DFT results

At the GGA-PBEsol level, Ti3Cu4 [I4/mmm] shows a magnetic moment per atom of 0.05 μB per atom.